{"compound": "amorphous SiO2 surface bearing 4.1 OH groups per nm²", "system": "reaction OH* + Si(OH)(OtBu)3 → C12H27O4Si* + H2O (Si(OH)(OtBu)3 = tris(tert-butoxy)(hydroxy)silane), in-plane cell area 1.45 nm², pressure of the gas 10 Pa", "method": "transition-state theory on rev-vdW-DF2//r²SCAN+rVV10", "remark": "this method missed its lab check on sticking probabilities; one patch of a glass that a learned potential made; the slab has a lower form; with estimated vibrations", "log10 of the net rate per site in s⁻¹, ignoring competing reactions (150 °C)": -4.5, "log10 of the net rate per site in s⁻¹, ignoring competing reactions (250 °C)": -3.7, "log10 of the net rate per site in s⁻¹, ignoring competing reactions (350 °C)": -3.6, "log10 of the net rate per site in s⁻¹, ignoring competing reactions (450 °C)": -3.5}
{"compound": "wurtzite Al0.75Sc0.25N with 2.08% Ca and 2.08% Hf on the cation sublattice", "system": "zero stress, single Al34Sc12HfCaN48 SQS, monodomain state", "method": "LDA", "remark": "not checked against measurements", "piezoelectric constant e33 [C/m²]": 2.48, "piezoelectric constant e31 [C/m²]": -0.76, "piezoelectric constant e15 [C/m²]": -0.32, "piezoelectric constant e31,f of a clamped film [C/m²]": -2.27}